First-principles data

NbAu2/AlGaN2(0001) metal-semiconductor junction; r²SCAN with HSE06 band edges (remark: this method failed its lab check); electron barrier: 0.79 eV; hole barrier: 3.39 eV
TeO2(101) (P41212) on Ti(10-10) (P63/mmc), which rearranged; r²SCAN+rVV10 (remark: this method missed its lab check); static permittivity of the film's bulk crystal along the normal: 21.9; electronic permittivity of the film's bulk crystal along the normal: 5.22
ZrAl3(001) (I4/mmm)/BN(100) (F-43m) Schottky contact; r²SCAN+rVV10 with HSE06 band edges (remark: this method failed a lab check: a barrier's change between two metals on one substrate); electron barrier: 2.07 eV; hole barrier: 3.72 eV
Pnma LaLuO3(111) on I41/amd Mo2N(101), which rearranged; r²SCAN+rVV10 (remark: this method missed its lab check); static permittivity of the film's bulk crystal along the normal: 28.1; electronic permittivity of the film's bulk crystal along the normal: 4.44